Simulation summary

According to PBE0-D3(BJ), the gas-phase reaction CrCp(CO)2(NO) → Cr(CO)2(NO) + Cp has a shortest Cr-C bond length to the leaving ligand in the reactant of 2.174 angstrom, a maximum Cr–C bond distance to the dissociating ligand in the undissociated reactant of 2.214 angstrom, a total bond order to the leaving ligand (Wiberg-Mayer analysis) of 1.16, a Bader fragment charge of the leaving ligand before dissociation of -0.31 e and an electronic dissociation energy to unrelaxed fragments of 574 kJ mol⁻¹.